Calculated properties

NiGaTe₂ (space group P3̄m1, trigonal) was studied in r2SCAN+rVV10, where its volume per atom equals 26.1 A^3/atom.
Within r2SCAN, LiMnTe₂ (space group P3m1, trigonal) (remark: the magnetic order is undecided) is found to have a maximum local moment m_max of 4.20 Bohr magnetons, a net magnetization of 0.39 T, a magnitude of the spin polarisation P at the Fermi energy of 48 % and an energetic preference for ferromagnetism over the lowest-lying alternative ordering of 1 meV per magnetic atom.